We ran r²SCAN on an SnS-type monolayer of GeS (at -1% biaxial strain, uniform polarization reversal at fixed lattice) (remark: not checked against measurements) and found that its switching barrier is 655.05 meV per 4-atom cell.
We ran HSE06 on r2SCAN+rVV10 geometries on 2D SnSe (monolayer, SnS prototype) (at +2% strain along the armchair axis with the other axis held, uniform polarization reversal at fixed lattice) (remark: not checked against measurements; not at this method's own saddle) and found that its switching barrier is 87.42 meV per 4-atom cell.